First-principles data

GGA-PBEsol predicts that VTa2N3 (R32) has an enthalpy of formation of -1.32 eV atom⁻¹.